PdF3 (R-3c); DFT-PBE; electronic density of states near the Fermi level (within about 0.2 eV) 0.684 states/eV per atom
rock salt HfN (Fm-3m); DFT (r2SCAN); electronic density of states near the Fermi level (within about 0.2 eV) 0.301 states/eV per atom; average electron speed at the Fermi level 11.02 10⁵ m/s